Simulation summary

formula; symmetry; case; theory; remark; nuclear quadrupole coupling constant C_Q of ⁴⁷Ti [MHz]; ∫(ρ↑ − ρ↓) dV over the atom's Voronoi cell [electrons]
anatase TiO2; I41/amd; Bi on Ti's site, charge 0, spin 1/2, about D2d symmetry, nucleus: Ti with 6 O at 1.89 to 2.04 Å, 3.85 Å from the atom with the most spin, mean of 4 alike; r2SCAN on HSE06 geometries; this charge is never the stable one; -23.0; 0.021